LaCN₂I [P2₁/m]
functional: r2SCAN meta-GGA
mean distance from I to its 16 nearest neighbours: 3.533 Å